Calculated properties

Within r²SCAN, zinc interstitial near the heterointerface of an amorphous Al₂O₃ film on amorphous InGa₃Zn₂O₈ (4.8 Å into the amorphous Al2O3 from interface 2, bonded to 4 O at charge +2) (remark: one site in one model; shallow levels aren't counted) is found to have a Fermi-level-independent charge state in the band gap of amorphous InGa₃Zn₂O₈ of 2 e.
Within HSE06, Hf-on-Ga substitutional defect near the amorphous HfO₂/amorphous InGa₃Zn₂O₈ heterointerface (1.3 Å from interface 1 in a-InGa₃Zn₂O₈, coordinated by 5 O) (remark: one site in one model; shallow levels aren't counted; includes a wider rearrangement of the stack) is found to have a Fermi-level-independent charge state in the band gap of amorphous InGa₃Zn₂O₈ of 1 e.